First-principles data

Y2NiPd7P4 (space group P-1), close pair by DFT (PBEsol) → electronic density of states near the Fermi level (within about 0.4 eV) 0.439 states/eV per atom, pair binding energy (negative = bound) -0.038 eV
Ti₂AgAl₃ (space group R3̄m) by MS-PBEl (remark: doubtful) → maximum site-projected spin moment 0.641 Bohr magnetons
(110)-oriented CsLiSeO₄ surface (space group F4̄3m), 14.4 Å thick film by r2SCAN meta-GGA → surface formation energy 0.32 J/m2
Zr₈Cu₂FeNi (space group P422) by r²SCAN+rVV10 → calculated band gap 0.00 eV